DFT results

ScMoN3 (space group Ama2) by PET-MAD-S 1.6 (machine-learned potential) → V/N 13.2 Å3/atom
magnesium selenide (space group R3m), +1.6% uniaxial strain along [1-100] by HSE12 → theoretical minimum vertical band gap 3.900 eV [expt.: unstrained MgSe (zincblende, F-43m): band gap 4.0 eV]
Mg2ZrCu (space group P4/mmm) by DFT-LDA → enthalpy of formation 0.00 eV per atom
LiSeS7 (space group Cm) by HSE06+D3(BJ) → density of states within about 0.4 eV of the Fermi energy 0.198 states/eV per atom, energy relative to the composition-weighted average of LiSe8 and LiS8 in their C2/m forms -1.637 meV atom⁻¹